Relaxed structures from a DFT study of one H2 molecule in amorphous WO3

They can include metastable forms, forms that only their symmetry keeps from distorting, and reference structures, such as a clean host or a free molecule. Many lattices were held, and may come from another functional. Learned potentials proposed many of the starting structures, and made any amorphous part.

A cell of the film with one added H2 (2 H, 81 O and 27 W atoms), relaxed in r2SCAN+rVV10:
110
Lattice="12.829 -0.6131 0.3698 -0.6221 13.4066 -0.1375 0.381 -0.1346 13.0715" pbc="T T T"
O 5.021 0.142 0.191
O 6.461 2.229 0.23
O 1.469 8.816 0.426
O 5.088 10.767 0.463
O 9.036 1.435 0.581
W 10.423 0.151 0.733
W 8.041 3.038 0.794
O 8.865 7.365 0.8
O -0.122 10.957 1.035
O 2.157 6.204 1.101
W 10.197 8.389 1.103
O 11.011 12.279 1.342
O 6.23 7.484 1.367
O 3.903 8.525 1.449
O 7.02 4.584 1.538
O 2.864 11.785 1.506
W 5.712 1.246 1.808
W 2.289 7.738 1.824
O 8.393 12.467 1.799
O 9.773 9.883 2.036
O 9.377 3.487 2.231
O 7.102 10.066 2.153
W 5.557 9.104 2.316
O 10.772 1.063 2.531
O 4.308 2.132 2.543
W 6.529 6.048 2.488
O 11.012 7.531 2.471
O 5.019 13.112 2.507
O 7.131 1.937 2.6
O 0.76 8.278 2.788
W 11.582 11.263 2.829
O 4.562 10.481 3.07
W 8.257 11.292 3.134
O -0.12 12.919 3.179
O 5.009 5.585 3.358
W 3.278 11.819 3.372
W 10.3 2.511 3.469
O 2.964 7.201 3.508
O 3.143 0.174 3.628
O 7.819 6.346 3.565
O 5.737 8.253 3.786
O 11.849 9.642 3.798
O 10.03 11.712 3.777
O 1.985 10.861 3.916
O 11.787 3.332 4.165
W 12.085 7.834 4.23
O 7.216 12.109 4.202
W 3.373 1.882 4.333
O 12.051 5.938 4.44
O 3.686 3.703 4.459
O 1.514 5.193 4.518
W 3.256 5.591 4.46
O 8.302 9.707 4.487
O 9.263 2.056 4.736
O 1.661 1.989 4.881
O 4.229 12.298 4.968
O 10.314 7.756 5.154
O 0.058 8.683 5.413
O 11.871 0.527 5.667
O 4.318 1.34 5.696
W 12.265 4.543 5.66
W 8.858 8.632 5.792
O 3.86 9.301 5.94
O 3.644 6.101 6.028
O 0.188 3.633 6.229
O 7.626 7.552 6.248
O 11.541 10.765 6.193
W 0.265 1.777 6.288
O 10.718 4.532 6.367
O 0.167 6.398 6.576
O 2.14 11.401 6.686
W 4.408 13.015 6.677
O 1.275 0.432 7.016
O 6.506 0.393 7.078
O 9.34 9.597 7.283
W 3.212 10.088 7.299
O 4.675 11.39 7.504
W 0.167 7.966 7.559
O 1.748 8.814 7.62
W 11.061 10.434 7.786
O 3.742 0.193 8.022
O 11.644 8.611 8.021
O 10.032 12.112 8.011
O -0.237 11.739 8.227
O 12.117 1.282 8.341
W 1.451 12.728 8.392
O 3.874 9.354 8.991
O 0.03 7.288 9.112
W 11.045 0.092 9.265
O 2.29 11.371 9.271
O 1.652 0.391 9.781
O 9.611 0.825 9.822
O 10.324 10.255 9.887
H 6.177 0.987 9.975
O 11.215 12.672 10.48
W 3.258 9.913 10.643
H 6.173 1.187 10.691
O 1.461 9.325 10.886
O 4.445 11.351 11.107
W 10.718 10.845 11.508
O 4.004 8.71 11.591
O 12.459 10.587 11.889
O 2.435 11.023 12.315
O 9.641 12.165 12.351
O 8.97 3.763 12.513
O 10.118 9.494 12.493
W 0.797 9.887 12.615
O 11.984 0.871 12.918
O 12.154 8.142 13.017
W 4.23 11.699 12.97
